Computed values

Compound  Space group  Method  Result
Tl$_2$AuBr$_4$ (thallium gold bromide)  P4/mmm  r²SCAN+rVV10  ab-plane hole mass 1.5 mₑ
C$_{14}$H$_{10}$O$_2$  P$\bar{1}$  r²SCAN+rVV10  hole effective mass at 15° from [011] 5.7 mₑ; hole effective mass at 13° from [01$\bar{1}$] 10 mₑ
Lu$_2$NiTiO$_6$ (lutetium nickel titanium oxide)  R$\bar{3}$  r²SCAN+U  ab-plane hole mass 2.6 mₑ; hole mass parallel to the c-axis 2.5 mₑ
KLi6SbO6  R-3m  r²SCAN  ab-plane hole mass 1.4 mₑ; hole mass parallel to the c-axis 4.7 mₑ
Yb$_2$Ti(BO$_3$)$_2$  C2/m  r²SCAN+U  m$_h$* along a 32 mₑ
K2NaInCl4  P2/m  r²SCAN+rVV10  hole mass 3° off the c-axis 1.9 mₑ; m$_h$* along b 4.9 mₑ; m$_h$* (3° from a*) 14 mₑ
C$_2$H$_6$F$_3$NOSi  P2$_1$/c  r²SCAN+rVV10  hole mass 16° off the c-axis 15 mₑ; m$_h$* along b 33 mₑ
Mn(NH$_2$SO$_3$)$_2$·4H$_2$O  P2$_1$/c  r²SCAN+U+rVV10  m$_h$* along b 5.9 mₑ; m$_h$* along a 8.2 mₑ